| Compound | Case | Functional | Remark | Result |
|---|---|---|---|---|
| amorphous Ta$_{2}$O$_{5}$ with 4.7 OH per 100 Å² of surface | reaction SiMe2(NMe2)2 → SiMe2(NMe2)* + NMe2* (SiMe2(NMe2)2 = bis(dimethylamino)dimethylsilane), 1.27 nm² surface unit cell, gas-phase pressure of 10 Pa | transition-state theory on ωB97M-V//r2SCAN+rVV10 | r2SCAN+rVV10 missed its lab check on sticking probabilities; one patch of a glass that a learned potential made; the product can fall back, so it assumes a further step that takes 1 s; the slab has a lower form; with estimated vibrations | log10 of the net rate per site in s⁻¹, ignoring competing reactions (150 °C) 2.0; log10 of the net rate per site in s⁻¹, ignoring competing reactions (250 °C) -0.8; log10 of the net rate per site in s⁻¹, ignoring competing reactions (350 °C) -3.1; log10 of the net rate per site in s⁻¹, ignoring competing reactions (450 °C) -4.7 |
| bare W(110) | reaction Et2S2 → C2H5S* + C2H5S* (Et2S2 = diethyl disulfide), 1.13 nm² cell, gas at 10 Pa | transition-state theory on r2SCAN+rVV10 | this method missed its lab check on sticking probabilities; a lower, reacted state exists; an upper limit; no saddle was found | log10 of the net rate per site in s⁻¹, ignoring competing reactions (150 °C) 4.4; log10 of the net rate per site in s⁻¹, ignoring competing reactions (250 °C) 4.3; log10 of the net rate per site in s⁻¹, ignoring competing reactions (350 °C) 4.3; log10 of the net rate per site in s⁻¹, ignoring competing reactions (450 °C) 4.2 |
| buckled-dimer p(2×2) phase of the clean (100) face of silicon | reaction GeCl4 → GeCl3* + Cl*, 1.18 nm² surface unit cell, gas-phase pressure of 10 Pa | transition-state theory on optB88-vdW//r2SCAN+rVV10 | r2SCAN+rVV10 missed its lab check on sticking probabilities; a lower path may exist; a lower, reacted state exists | log10 of the net rate per site in s⁻¹, ignoring competing reactions (150 °C) 4.2; log10 of the net rate per site in s⁻¹, ignoring competing reactions (250 °C) 4.0; log10 of the net rate per site in s⁻¹, ignoring competing reactions (350 °C) 3.6; log10 of the net rate per site in s⁻¹, ignoring competing reactions (450 °C) 3.3 |
| bare Mo(110) slab | reaction IMe → C5H7N2* + H* (by C-H scission; IMe = 1,3-dimethylimidazol-2-ylidene), 1.12 nm² surface unit cell, gas-phase pressure of 10 Pa | transition-state theory on optB88-vdW//r2SCAN+rVV10 | r2SCAN+rVV10 missed its lab check on sticking probabilities; assumes that the H is carried off | log10 of the net rate per site in s⁻¹, ignoring competing reactions (150 °C) 2.7; log10 of the net rate per site in s⁻¹, ignoring competing reactions (250 °C) 4.2; log10 of the net rate per site in s⁻¹, ignoring competing reactions (350 °C) 4.3; log10 of the net rate per site in s⁻¹, ignoring competing reactions (450 °C) 4.3 |
| amorphous SiO$_{2}$ with 4.1 OH per 100 Å² of surface | reaction O-H* + Ru(EtCp)2 → O-Ru(EtCp)* + EtCpH (Ru(EtCp)2 = bis(ethylcyclopentadienyl)ruthenium) at a full inhibitor layer of (3-aminopropyl)triethoxysilane (bound by APTES + H* → SiC7H18NO2* + C2H6O; 1.4 per nm²), 1.45 nm² surface unit cell, gas-phase pressure of 10 Pa | transition-state theory on HSE06-D3(BJ)//r2SCAN+rVV10 | not checked against measurements; an unconfirmed saddle; one patch of a glass that a learned potential made; the separated products may be too high; the slab has a lower form; with estimated vibrations | log10 of the net rate per site in s⁻¹, ignoring competing reactions (150 °C) -28.2; log10 of the net rate per site in s⁻¹, ignoring competing reactions (250 °C) -23.4; log10 of the net rate per site in s⁻¹, ignoring competing reactions (350 °C) -20.2 |
| bare Ru(0001) | reaction Ru(cymene)(chd) → C16H21Ru* + H* (by C-H scission; Ru(cymene)(chd) = (1,3-cyclohexadiene)(p-cymene)ruthenium) at a full inhibitor layer of butanethiol (bound by BuSH → C4H9S* + ½ H2; 5.7 per nm²), 1.57 nm² cell, gas at 10 Pa | transition-state theory on optB88-vdW//r2SCAN+rVV10 | not checked against measurements; from a constrained structure, not a true saddle; the final products' energy is unknown; with estimated vibrations | log10 of the net rate per site in s⁻¹, ignoring competing reactions (150 °C) -74.2; log10 of the net rate per site in s⁻¹, ignoring competing reactions (250 °C) -60.6; log10 of the net rate per site in s⁻¹, ignoring competing reactions (350 °C) -51.3 |
| clean TiN(100) | reaction RuO4 → RuO2* + O* + O* (in which further bonds part too), 1.16 nm² surface unit cell, gas-phase pressure of 10 Pa | transition-state theory on r2SCAN+rVV10 | this method missed its lab check on sticking probabilities; a higher saddle may lie on the way; a structure isn't fully relaxed; other bonds change too; the adsorbed molecule has a nearly broken bond; the product can fall back, so it assumes a further step that takes 1 s | log10 of the net rate per site in s⁻¹, ignoring competing reactions (150 °C) -10.1; log10 of the net rate per site in s⁻¹, ignoring competing reactions (250 °C) -8.1; log10 of the net rate per site in s⁻¹, ignoring competing reactions (350 °C) -6.7; log10 of the net rate per site in s⁻¹, ignoring competing reactions (450 °C) -5.7 |
| amorphous TiO$_{2}$ with 4.1 OH per 100 Å² of surface | reaction O-H* + MoCp2H2 → O-MoH(C5H5)2* + H2 (MoCp2H2 = bis(cyclopentadienyl)dihydridomolybdenum), 1.46 nm² surface unit cell, gas-phase pressure of 10 Pa | transition-state theory on rev-vdW-DF2//r2SCAN+rVV10 | this method missed its lab check on sticking probabilities; one patch of a glass that a learned potential made | log10 of the net rate per site in s⁻¹, ignoring competing reactions (150 °C) -2.2; log10 of the net rate per site in s⁻¹, ignoring competing reactions (250 °C) -1.5; log10 of the net rate per site in s⁻¹, ignoring competing reactions (350 °C) -1.1; log10 of the net rate per site in s⁻¹, ignoring competing reactions (450 °C) -0.9 |
| bare Cu(111) slab | reaction Ru(tmm)(CO)3 → Ru(tmm)(CO)2* + CO* (Ru(tmm)(CO)3 = tricarbonyl(trimethylenemethane)ruthenium) at a full inhibitor layer of hexanethiol (bound by HexSH → C6H13S* + ½ H2; 6.1 per nm²), less one molecule per cell,, 1.48 nm² surface unit cell, gas-phase pressure of 10 Pa | transition-state theory on rev-vdW-DF2//r2SCAN+rVV10 | not checked against measurements; an unconfirmed saddle; the inhibitors move aside, over an unknown barrier; the product can fall back, so it assumes a further step that takes 1 s; with estimated vibrations | log10 of the net rate per site in s⁻¹, ignoring competing reactions (150 °C) -43.8; log10 of the net rate per site in s⁻¹, ignoring competing reactions (250 °C) -38.0; log10 of the net rate per site in s⁻¹, ignoring competing reactions (350 °C) -34.0 |
| amorphous HfO$_{2}$ with 6.7 OH per 100 Å² of surface | reaction MeSO3H → O3SMe* + H* (by O-H scission; MeSO3H = methanesulfonic acid), 1.19 nm² surface unit cell, gas-phase pressure of 10 Pa | transition-state theory on r2SCAN+rVV10 | this method missed its lab check on sticking probabilities; no saddle was found; one patch of a glass that a learned potential made; the product can fall back, so it assumes a further step that takes 1 s | log10 of the net rate per site in s⁻¹, ignoring competing reactions (150 °C) 4.4; log10 of the net rate per site in s⁻¹, ignoring competing reactions (250 °C) 4.4; log10 of the net rate per site in s⁻¹, ignoring competing reactions (350 °C) 2.7; log10 of the net rate per site in s⁻¹, ignoring competing reactions (450 °C) 0.4 |
| amorphous Al$_{2}$O$_{3}$ with 7.2 OH per 100 Å² of surface | reaction O-H* + PCl3 → O-PCl2* + HCl, 1.11 nm² surface unit cell, gas-phase pressure of 10 Pa | transition-state theory on rev-vdW-DF2//r2SCAN+rVV10 | this method missed its lab check on sticking probabilities; a lower path may exist; includes a surface proton's move; one patch of a glass that a learned potential made; other bonds change too; the slab has a lower form | log10 of the net rate per site in s⁻¹, ignoring competing reactions (150 °C) -3.5; log10 of the net rate per site in s⁻¹, ignoring competing reactions (250 °C) -3.0; log10 of the net rate per site in s⁻¹, ignoring competing reactions (350 °C) -2.7; log10 of the net rate per site in s⁻¹, ignoring competing reactions (450 °C) -2.4 |
| amorphous Si3N4 with 4.3 NH2 and 4.3 NH per nm² | reaction N-H* + Mo(NtBu)2(NMe2)2 → N-Mo(NtBu)2(NMe2)* + HNMe2 (Mo(NtBu)2(NMe2)2 = bis(tert-butylimido)bis(dimethylamido)molybdenum) at a full inhibitor layer of butanal (bound by butanal → C4H8O*; 0.9 per nm²), 1.16 nm² cell, gas at 10 Pa | transition-state theory on rev-vdW-DF2//r2SCAN+rVV10 | not checked against measurements; crowded by its periodic images; its edge-sharing tetrahedra may be unusually reactive; one patch of a glass that a learned potential made; the slab has a lower form; with estimated vibrations | log10 of the net rate per site in s⁻¹, ignoring competing reactions (150 °C) -1.7; log10 of the net rate per site in s⁻¹, ignoring competing reactions (250 °C) -2.3; log10 of the net rate per site in s⁻¹, ignoring competing reactions (350 °C) -2.6 |
| bare Co(0001) slab | reaction HfCl4 → HfCl3* + Cl* at a full inhibitor layer of acetylacetone (enol) (bound by Hacac → C5H7O2* + ½ H2; 2.7 per nm²), 1.47 nm² surface unit cell, gas-phase pressure of 10 Pa | transition-state theory on r2SCAN+rVV10 | not checked against measurements; from a constrained structure, not a true saddle; the inhibitors move aside, over an unknown barrier; the product can fall back, so it assumes a further step that takes 1 s; the top may be a constrained point on the way into the layer; with estimated vibrations | log10 of the net rate per site in s⁻¹, ignoring competing reactions (150 °C) -5.1; log10 of the net rate per site in s⁻¹, ignoring competing reactions (250 °C) -6.5; log10 of the net rate per site in s⁻¹, ignoring competing reactions (350 °C) -7.5 |
| clean NiAl(110) | reaction HfCl4 → HfCl3* + Cl* at a full inhibitor layer of aniline (bound by aniline → C6H6N* + ½ H2; 4.3 per nm²), 0.92 nm² surface unit cell, gas-phase pressure of 10 Pa | transition-state theory on optB88-vdW//r2SCAN+rVV10 | not checked against measurements; the inhibitors move aside, over an unknown barrier; the product can fall back, so it assumes a further step that takes 1 s; the top may be a constrained point on the way into the layer; with estimated vibrations | log10 of the net rate per site in s⁻¹, ignoring competing reactions (150 °C) -15.9; log10 of the net rate per site in s⁻¹, ignoring competing reactions (250 °C) -15.2; log10 of the net rate per site in s⁻¹, ignoring competing reactions (350 °C) -14.8 |
| hydroxylated m-ZrO$_{2}$(-111) with 4.5 bridging OH/nm² | reaction MoCl5 → MoCl4* + Cl* at a full inhibitor layer of bis(dimethylamino)dimethylsilane (bound by SiMe2(NMe2)2 + H* → SiC4H12N* + C2H7N; 2.3 per nm²), less one molecule per cell,, 1.33 nm² surface unit cell, gas-phase pressure of 10 Pa | transition-state theory on optB88-vdW//r2SCAN+rVV10 | not checked against measurements; from a constrained structure, not a true saddle; in the adsorbed product the ligand only bridges to the surface; other bonds change too; the product can fall back, so it assumes a further step that takes 1 s; with estimated vibrations | log10 of the net rate per site in s⁻¹, ignoring competing reactions (250 °C) -1.2; log10 of the net rate per site in s⁻¹, ignoring competing reactions (400 °C) -0.9; log10 of the net rate per site in s⁻¹, ignoring competing reactions (550 °C) -0.7 |
| a-Si$_{2}$N$_{2}$O with NH$_{2}$, OH and NH surface densities of 1.7, 3.4 and 3.4 nm⁻² | reaction N-H* + PCl3 → N-PCl2* + HCl, 1.18 nm² surface unit cell, gas-phase pressure of 10 Pa | transition-state theory on r2SCAN+rVV10 | this method missed its lab check on sticking probabilities; its edge-sharing tetrahedra may be unusually reactive; one patch of a glass that a learned potential made; the adsorbed by-product has given its proton to another atom; the saddle covers only part of the step; the slab has a lower form | log10 of the net rate per site in s⁻¹, ignoring competing reactions (150 °C) -6.7; log10 of the net rate per site in s⁻¹, ignoring competing reactions (250 °C) -5.6; log10 of the net rate per site in s⁻¹, ignoring competing reactions (350 °C) -4.9; log10 of the net rate per site in s⁻¹, ignoring competing reactions (450 °C) -4.3 |
| model native oxide of W: a-WO$_{3}$, 4.1 OH nm⁻² | reaction O-H* + Hf(NEtMe)4 → O-Hf(NEtMe)3* + HNEtMe (Hf(NEtMe)4 = tetrakis(ethylmethylamido)hafnium), 1.46 nm² surface unit cell, gas-phase pressure of 10 Pa | transition-state theory on rev-vdW-DF2//r2SCAN+rVV10 | this method missed its lab check on sticking probabilities; an upper limit; no saddle was found; one patch of a glass that a learned potential made | log10 of the net rate per site in s⁻¹, ignoring competing reactions (150 °C) 4.1; log10 of the net rate per site in s⁻¹, ignoring competing reactions (250 °C) 4.1; log10 of the net rate per site in s⁻¹, ignoring competing reactions (350 °C) 4.0; log10 of the net rate per site in s⁻¹, ignoring competing reactions (450 °C) 4.0 |